compound; symmetry; theory; K_0 [GPa]
cubic NbMnCo4; F-43m; DFT (r2SCAN); 187
monoclinic Ti8ON3; C2/m; DFT (r2SCAN); 191